DFT results

Within DD-PBE0 + transition-state theory with r²SCAN prefactors, interstitial H in a non-crystalline In-Ga-Zn mixed oxide (In:Ga:Zn = 10:1:1 by moles of metal) (sample #4, 177 atoms) (remark: a learned potential made the glass; the activation energy is too high, to judge by measurements) is found to have an activation energy of the defect's diffusivity at charge +1, 100 to 400 °C of 1.43 eV and a log10 of the diffusion pre-exponential factor D0 in cm²/s, charge state +1, 100 to 400 °C of -2.2.
Within HSE06 on r²SCAN geometries, a Ga atom (neighbours O at 1.82, 1.82 and 1.91 Å; H at 1.58 Å; nearest metal Zn at 2.96 Å; 1.58 Å from the defect) at an O vacancy holding one H (charge +1; as H on metal; the missing O was bonded to 1 In, 2 Ga and 1 Zn; nearest metals Ga at 1.9 Å, Ga at 2.2 Å, In at 2.3 Å, Zn at 2.5 Å and Ga at 3.0 Å) in amorphous InGaZnO4 of low density (4.75 g/cm³) (remark: such values missed their lab check; a learned potential made the glass) is found to have a C_Q(⁷¹Ga) of 17.6 MHz and an asymmetry parameter η of the electric field gradient tensor of 0.55.
Within r2SCAN, interstitial Cl in amorphous Ga-Zn-O with an Ga/Zn atomic ratio of 2/1 (at a site where it rests at charge -1 as a chloride ion, with Cl bonded to Zn at 2.48 Å, Zn at 2.56 Å, Ga at 2.70 Å, Zn at 2.77 Å, Fermi level at the conduction band minimum, against ½Cl2) (remark: a learned potential made the glass; not checked against measurements; one site in one model) is found to have a formation energy in charge state -1 of -2.01 eV.
The reaction O-H* + MoO2Cl2 → O-MoO2Cl* + HCl at a full inhibitor layer of 1,2,4-triazole (bound by triazole + OH* → C2H2N3* + H2O; 3.4 per nm²), less one molecule per cell, on non-crystalline SiO2 with 4.1 surface OH groups per square nanometer (cell footprint 1.45 nm², gas pressure set to 10 Pa) was studied in transition-state theory on HSE06-D3(BJ)//r²SCAN+rVV10 (remark: not checked against measurements; one patch of a glass that a learned potential made; the slab has a lower form; with estimated vibrations), where its common logarithm of the net per-site reaction rate in s⁻¹ at 250 °C, competition from other reactions ignored equals 1.5, its common logarithm of the net per-site reaction rate in s⁻¹ at 400 °C, competition from other reactions ignored equals 1.1 and its common logarithm of the net per-site reaction rate in s⁻¹ at 550 °C, competition from other reactions ignored equals 0.8.
Within PBEsol, Cl at the Al site of the metastable Σ5 (310)[001] symmetric tilt boundary in θ-phase CuAl2 (A = 0.91 nm² per solute) (remark: not checked against measurements; a lower structure may exist) is found to have a solute-induced change in the work of separation per solute atom in the Rice-Wang model, lowest-energy site on either fracture surface (negative = embrittling) of -1.59 eV.
Within ωB97M-V//ωB97X-D3(BJ), anion dissociation (AlOF2⁻ → AlOF⁻ + F, gas phase) (remark: not checked against measurements) is found to have a fragmentation energy at 0 K of 6.79 eV.
Within transition-state theory on rev-vdW-DF2//r²SCAN+rVV10, the reaction [C4H9S]* + Ru(tmm)(CO)3 → [C4H9S]Ru(tmm)(CO)2* + CO (Ru(tmm)(CO)3 = tricarbonyl(trimethylenemethane)ruthenium) at a full inhibitor layer of butanethiol (bound by BuSH → C4H9S* + ½ H2; 6.1 per nm²) on bare Co(0001) slab (cell footprint 1.47 nm², gas pressure set to 10 Pa) (remark: not checked against measurements; from a constrained structure, not a true saddle; with estimated vibrations) is found to have a log10 of the rate constant from the adsorbed state in s⁻¹ at 250 °C of -61.6.
An O atom (neighbours Zn at 1.99 Å (which has 5 O), In at 2.16 Å (5 O), In at 2.18 Å (6 O), In at 2.28 Å (5 O)) in a-InGaZnO (In:Ga:Zn = 5:1:3) (quenched structure 3, no defects, broadening of 1 eV, energy axis shifted so the ZnO peak matches experiment) was studied in r²SCAN with half a core hole (remark: not checked against measurements; a learned potential made the glass), where its X-ray absorption cross-section σ at O K-edge peak 1 of 4 equals 0.93 Mb, its X-ray absorption cross-section σ at the 2nd of 4 O K-edge peaks equals 0.84 Mb, its O K-edge NEXAFS cross section at the 3rd of 4 maxima equals 0.91 Mb and its O K-edge XAS intensity at the top of peak 4 of 4 (as a cross section) equals 0.41 Mb.
Within HISS, ordinary oxygen site in the vicinity of the interface of amorphous SiO2 on amorphous InGaZnO4, model #2 (5.7 Å into the amorphous SiO2 from interface 2, total charge +1, reaction: O-H → H on another O, sought towards the channel's middle) (remark: one path at one site in one model; not checked against measurements) is found to have a forward activation energy of 0.22 eV, a reverse barrier of 0.34 eV and a reaction energy of -0.13 eV.
Within HSE06 ΔSCF on r²SCAN+rVV10 geometries, a C atom (bonded to 3 C and Ir) of gaseous (1,5-cyclooctadiene)(ethylcyclopentadienyl)iridium (Ir(EtCp)(cod)) (molecule in vacuo) (remark: its lab check passed, but lacked some of these elements) is found to have a C 1s binding energy (referenced to the vacuum level, calibrated to one measured line) of 290.28 eV and an EB(C 1s) − EB(C 1s of C bonded to 4 H in gas-phase CH4) of -0.56 eV.
monoclinic (P21/c) HfO2 with Y on 6.25% of the cation sites and F on 3.12% of the anion sites (stress-free, one quasi-random Hf30Y2O62F2 cell) was studied in r²SCAN+rVV10 (remark: not checked against measurements), where its ΔE vs. Pca2_1 equals -35.5 meV per formula unit.
the gas-phase dissociative electron attachment e⁻ + AlMeF2 → AlMeF + F⁻ was studied in CCSD(T)//ωB97X-D3(BJ) (remark: not checked against measurements), where its thermochemical threshold Eth(0 K) equals 3.52 eV.